{"formula": "Ti5Al6", "sg": "Cmmm, no. 65", "xc": "MACE-MPA-0 (machine-learned potential)", "lowest zone-centre optic mode frequency (negative when imaginary) [cm-1]": 54.68}
{"formula": "Ag2SbGaTe4", "sg": "C2", "xc": "PET-OMat-S (machine-learned potential)", "lowest zone-centre optic mode frequency (negative when imaginary) [cm-1]": 28.82}
{"formula": "CaSc2In4", "sg": "I4/mmm", "xc": "PBEsol", "lowest zone-centre optic mode frequency (negative when imaginary) [cm-1]": 67.61}
{"formula": "C6H3F5O3Se", "sg": "P-1", "case": "at 0.5 GPa", "xc": "rVV10", "lowest zone-centre optic mode frequency (negative when imaginary) [cm-1]": 18.07}